Calculated properties

Within PET-MAD-S 1.6 (machine-learned potential), ScMg3 (space group No. 194) is found to have an alloy formation energy referenced to the P63/mmc phases of scandium and magnesium of -33.67 meV per atom.
ScMg (space group No. 123) was studied in PET-MAD-S 1.6 (machine-learned potential) (remark: doubtful: the cell and its end members may not have kept one structure), where its alloy formation energy referenced to the P63/mmc phases of scandium and magnesium equals -52.16 meV per atom.
MgSc7 (space group P-6m2) was studied in LDA, where its alloy formation energy referenced to the P63/mmc phases of scandium and magnesium equals 27.76 meV per atom.